Si₄O₅N₂ on (001)-oriented Si, Si dangling bond (backed by three Si, a model of the Pb1 centre) with added F near the interface, 1.1 angstroms inside the silicon from interface 2 by HISS (remark: one site in one model; the site was built around H, so may be tight; a lower structure may be missing; not checked against measurements) → Eb(F) at constant q = 0 (vs. free F atom, Eb > 0 means bound) 5.43 eV, Eb vs. free F atom (EF = EV of Si, positive if bound) 5.21 eV, F detachment energy to a free atom (electron chemical potential at Si midgap, positive if bound) 5.43 eV, Eb vs. free F atom (EF = EC of Si, positive if bound) 5.43 eV
Al- and Ta-codoped o-Hf₀.₅Zr₀.₅O₂ (Pca2₁), Al at 3.12% and Ta at 3.12% of the cation sublattice, stress-free cell, one SQS of composition Hf₁₅Zr₁₅AlTaO₆₄, uniform +P to -P reversal, polar ↔ spacer layers by PBEsol (remark: not checked against measurements) → E_reversed − E_initial (dopants fixed in place) -1.5 meV per formula unit, spontaneous polarisation along c, taken as half the switched charge 52.0 μC cm⁻²
wz-AlN:In,Y with 8.33% In and 8.33% Y as percentages of all cation sites, stress-free, Al₄₀In₄Y₄N₄₈ SQS supercell, one configuration, monodomain by r2SCAN+rVV10 (remark: this method missed its lab check) → piezoelectric strain constant d33 6.8 pm/V, piezoelectric strain constant d31 -2.9 pm/V, piezoelectric strain constant d15 -3.9 pm/V, effective d33,f of a film clamped by its substrate, along c 4.77 pm/V
gas-phase reaction Nb(NtBu)(NEt2)3 → Nb(NtBu)H(NEt2)2 + EtN=CHMe by ωB97M-V//PBE0-D3(BJ) (remark: not checked against measurements; the saddle lies below the separated products) → one-step enthalpy of the transition state relative to the reactants at 298 K 157.4 kJ/mol, Gibbs activation energy of the one-step reaction at 298 K and 1 bar 163 kJ/mol, Gibbs activation energy of the one-step reaction at 500 K and 1 bar 165 kJ/mol, Gibbs activation energy of the one-step reaction at 700 K and 1 bar 167 kJ/mol
pristine NiAl(110), C atom (bonded to 3 H and N; C-N 1.47 Å; one of 6 alike) of intact adsorbed Ti(NMe2)4, coverage = 1.08/nm2 by r2SCAN ΔSCF on r2SCAN+rVV10 geometries (remark: its lab check passed, but had no case like this) → C 1s core-level binding energy relative to EF (calibrated against one experimental peak) 285.41 eV
a-TiO₂ slab with 4.1 surface OH per nm², tetrakis(tert-butoxo)hafnium adsorbed, 1.46 nm² supercell by transition-state theory on r2SCAN+rVV10 (remark: not checked against measurements; crowded by its periodic images; one patch of a glass that a learned potential made) → kB T² d ln k_des/dT for molecular desorption at 250 °C 2.35 eV, log10(A_des / s⁻¹) for molecular desorption at 250 °C 21.9, log10 k_des (k_des in s⁻¹) for desorption of the intact molecule at 150 °C -6.1, log10 k_des (k_des in s⁻¹) for desorption of the intact molecule at 250 °C -0.7, log10 k_des (k_des in s⁻¹) for desorption of the intact molecule at 350 °C 2.9, log10 k_des (k_des in s⁻¹) for desorption of the intact molecule at 450 °C 5.5
wurtzite-structure AlN with 25% of its cation sites occupied by Lu, no applied stress, one SQS realization with cell contents Al₃₆Lu₁₂N₄₈ by r2SCAN+rVV10 → ε⊥(0) relative to c at fixed strain 8.97, static k value along c at fixed strain 11.44
Mo(110) (clean surface), benzaldehyde adsorbed, 1.12 nm² supercell by RPBE//r2SCAN+rVV10 (remark: not checked against measurements) → adsorption energy of the intact molecule, negative when bound -2.13 eV
bare Ru(0001) slab, Cl atom (in Cl3Mo; bonded to Mo, and to 2 Ru of the surface) of the adsorbed product of the step MoCl4* → MoCl3* + Cl* (earlier: MoCl5 dissociates at its bond to Cl), coverage = 0.99/nm2 by PBEsol ΔSCF on r2SCAN+rVV10 geometries (remark: not checked against measurements; the product may have lower forms) → Cl 2p3/2 binding energy shift relative to Cl bonded to H in gas-phase HCl (work function of the adsorbate-free surface added) -3.40 eV
a-HfO₂ slab with 6.7 surface OH per nm², reaction O-H* + MoCl5 → O-MoCl4* + HCl, 1.19 nm² supercell, gas pressure 10 Pa by transition-state theory on rev-vdW-DF2//r2SCAN+rVV10 (remark: this method missed its lab check on sticking probabilities; includes a rearrangement of the surface; one patch of a glass that a learned potential made; the saddle may be that of another motion; with estimated vibrations) → Arrhenius parameter Ea for the rate constant from the adsorbed state at 250 °C 0.76 eV, log10 of the forward rate constant from the adsorbed state (s⁻¹) at 250 °C 4.6
Si(100) slab with H surface coverage of 13.5 atoms per square nanometre, built from the bare p(2×2) surface with buckled dimers, removal of one surface atom as SiH3(g), 1.18 nm² surface cell by r2SCAN+rVV10 (remark: not checked against measurements; a rebuilt layer, which a real surface needn't reach; an upper bound) → removal energy at the easiest site found, with any ligands taken from the surface 3.06 eV
the reaction CHNC* → CH* + CN* on Si-terminated IrSi(011) (axes b < a < c) by RPBE//rev-vdW-DF2 → energy barrier for the surface reaction from the adsorbed initial state 1.15 eV
SrSnO₃ (perovskite), (110)-oriented film under 0% biaxial strain, space group P-1, pseudocubic axes with a ≤ b, single domain, 0 K, constant strain by LDA (remark: not checked against measurements; functionals give different space groups) → smallest principal value of the zero-frequency dielectric tensor 14.9, middle eigenvalue of the static dielectric tensor 16.5, static dielectric constant εs (largest principal component) 17.0
monoclinic HZO in Pc, substitutional C on the O site adjacent to the H interstitial, polar orthorhombic phase, Hf and Zr in alternate (001) planes, charge 0, spin 1/2, on the O site with 2 Hf and 1 Zr at a mean 2.11 Å, about C1 symmetry, nucleus: C with 1 H at 1.10 Å, 2 Hf at 2.15 to 2.29 Å and 1 Zr at 2.30 Å, part of the defect and with the most spin by HSE06 (remark: this charge is never the stable one) → smallest-magnitude principal value of the ¹³C hyperfine tensor -21.4 MHz, principal ¹³C hyperfine coupling constant of intermediate magnitude -23.4 MHz, principal ¹³C hyperfine coupling constant of largest magnitude 165 MHz, core spin-polarisation contribution to the ¹³C Fermi contact term -70.5 MHz
hydroxylated rutile SnO2(110), with 4.7 terminal OH and 4.7 bridging OH per nm², reaction O-InMe2* + H2O → O-InMe(OH)* + CH4 (co-reactant's ligand exchange; following O-H* + InMe3 → O-InMe2* + CH4; the grafted In is bonded to one O and one OH of the surface), 1.29 nm² cell by r2SCAN+rVV10 (remark: sensitive to the slab's thickness) → bond distance of the new In-O bond in the product state 2.07 Å, bond distance of the new H-O bond in the product state 1.00 Å
the aqueous cleavage of the Si-N bond of SiH2(NH2)-NHSiH3 (a cluster model of hydrogen-rich nitride or polysilazane) by F⁻, 3 further explicit waters, etchant at 1 mol/L, associative path by ωB97M-V/C-PCM//B3LYP-D4 (remark: this method missed its lab check; ωB97M-V's Si-N barriers are far below those from measured etch rates) → free energy of activation ΔG_act (25 °C, max. rise from reactants or any prior minimum) 66.2 kJ/mol, base-10 logarithm of the per-bond Eyring rate in s⁻¹ at 25 °C and an etchant concentration of 1 mol L⁻¹ 1.2